Computed values

| Compound | Symmetry | Case | Functional | Result |
|---|---|---|---|---|
| Al4SiGe3P4 | Cm | -1% (001) biaxial strain | GLLB-SC | calculated minimum vertical band gap 1.289 eV |
| Hg2SnPbP4 | I-4 | - | PET-OMat-S (machine-learned potential) | lowest zone-center optical phonon frequency (negative if imaginary) 33.42 1/cm |
| PbTe2 | Pnnm | - | mBJ | calculated minimum vertical band gap 0.787 eV |
| VMnAl2 | F-43m | uniaxial [110] strain of -3%, laterally clamped | PET-OMat-S (machine-learned potential) | energy relative to the unstrained structure 9.241 meV atom⁻¹; uniaxial normal stress (compression negative) -7.977 GPa |